Computed values

ordered Sr2.5Ca0.5GeO (No. 139) by DFT-r2SCAN (remark: doubtful: the cell and its end members may not have kept one structure) → energy relative to the composition-weighted average of Ca3GeO and Sr3GeO in their Pm-3m forms 12.07 meV atom⁻¹
CaSr2GeO (No. 123) by DFT-r2SCAN (remark: doubtful: the cell and its end members may not have kept one structure) → energy relative to the composition-weighted average of Ca3GeO and Sr3GeO in their Pm-3m forms 22.91 meV atom⁻¹